Computed values

Within r²SCAN, a substitutional Sr impurity at the Pb site in PZT 50/50 (Pb2ZrTiO6) (space group #160) (on the 3a site with 9 O neighbours at a mean 2.77 Å) (remark: this charge state isn't settled) is found to have a nearest-neighbor Sr-O distance (charge state +4) of 2.58 Å and an off-center displacement of Sr (charge state +4) of 0.22 Å.